DFT results

Formula  Space group  System  Method  Remark  Result  lab value
Y$_3$CuGeS$_7$  P6$_3$  -  EV93  -  calculated widest gap in the density of states around E$_F$ 2.133 eV; calculated electronic gap between occupied and empty levels 2.133 eV  band gap = 2.12 eV (hexagonal, approximate)
Sr2PbSn3Se9  C2  -  PBEsol  -  mass density 5.243 g/cm³; mean nearest-neighbour (NN) spacing 2.798 angstrom; lattice parameter a 12.35 angstrom; unit-cell parameter b 10.08 angstrom; unit-cell parameter c 7.792 angstrom; lattice parameter β (conventional cell) 108.8 degrees  -
Pb4GeTe5  I4  (110) surface, 14.2 Å film  r2SCAN  -  VBM depth below vacuum 4.68 eV  -
Sc2InN3  Pmmn  (001) surface, 9.6 Å film  HSE06  -  calculated E$_g$^dir 0.594 eV  -
K$_2$Li$_2$HfSe$_4$  C2/m  (010) surface plane, 6.0 Å slab  HSE06  -  surface formation energy 0.52 J/m2  -
VSnSSe3  Pm  sheet, 1 layer  HSE06+D3(BJ)  doubtful  VBM depth below vacuum 5.99 eV  -
TiPd$_2$Zn$_3$  P4mm  Al$_{Zn}$ (next to 5 Pd, 1 Ti and 8 Zn), 1 out of 12  PBEsol+DMFT  -  largest long-lived d-shell local moment in the paramagnetic state 0.480 μB; maximum equal-time d-shell moment 1.764 μB  -
LiZnCl3  Cmc21  sheet, 1 layer  HSE03  -  calculated E$_g$^dir 6.029 eV  -